## hexagonal diyttrium dioxide sulfide
G0W0@r²SCAN results
minimum direct gap minus fundamental gap from G0W0 on top of r2SCAN: 0.10 eV